[r2SCAN] a-InGaZnO (In:Ga:Zn = 5:1:6), Zn atom (bonded to 4 O; 2.29 Å from the defect) at interstitial H (charge -1; as a hydroxyl; nearest metals Zn at 2.3 Å, Zn at 2.4 Å, Zn at 2.8 Å, Zn at 2.8 Å and In at 2.8 Å) (remark: not checked against measurements; a learned potential made the glass; it may ionize in a larger cell; metals trap two of the electrons, and in HSE06 such forms are almost never as stable as charge +1; includes a lasting rearrangement of the glass; without the cell's charged background, about 0.2 eV higher per unit of positive charge; with the core hole its sign may differ): initial-state Zn 1s binding-energy shift (relative to its element's mean in the defect-free film) = 0.09 eV, initial-state Zn 1s binding-energy shift (relative to the same atom without the defect) = -0.22 eV
[r2SCAN] InGaZnO₄ in the amorphous phase, Zn atom (bonded to 4 O; 3.36 Å from the defect) at an O vacancy holding two H (charge 0; as two H on metals; the missing O was bonded to 1 In and 2 Ga; nearest metals Ga at 2.0 Å, Ga at 2.0 Å, In at 2.4 Å, Zn at 2.9 Å and Zn at 3.0 Å) (remark: not checked against measurements; a learned potential made the glass; with the core hole its sign may differ): initial-state Zn 1s binding-energy shift (relative to its element's mean in the defect-free film) = 0.14 eV, initial-state Zn 1s binding-energy shift (relative to the same atom without the defect) = -0.23 eV
[r2SCAN] In-Zn-O in the amorphous phase (In:Zn at. ratio 1:3), Zn atom (bonded to 4 O; 3.30 Å from the defect) at interstitial H (charge -1; as a hydroxyl; nearest metals Zn at 2.2 Å, Zn at 2.3 Å, Zn at 2.4 Å, Zn at 2.6 Å and In at 2.8 Å) (remark: not checked against measurements; a learned potential made the glass; it may ionize in a larger cell; metals trap two of the electrons, and in HSE06 such forms are almost never as stable as charge +1; without the cell's charged background, about 0.2 eV higher per unit of positive charge; with the core hole its sign may differ): initial-state Zn 1s binding-energy shift (relative to its element's mean in the defect-free film) = -0.06 eV, initial-state Zn 1s binding-energy shift (relative to the same atom without the defect) = -0.13 eV
[r2SCAN] a-InGaZnO (In:Ga:Zn = 1:3:6), Zn atom (bonded to 4 O; 3.46 Å from the defect) at interstitial H (charge -1; as a hydroxyl; nearest metals Zn at 2.4 Å, Ga at 2.4 Å, Zn at 2.6 Å, Ga at 2.9 Å and Zn at 3.2 Å) (remark: not checked against measurements; a learned potential made the glass; it may ionize in a larger cell; metals trap two of the electrons, and in HSE06 such forms are almost never as stable as charge +1; without the cell's charged background, about 0.2 eV higher per unit of positive charge; with the core hole its sign may differ): initial-state Zn 1s binding-energy shift (relative to its element's mean in the defect-free film) = -0.21 eV, initial-state Zn 1s binding-energy shift (relative to the same atom without the defect) = -0.07 eV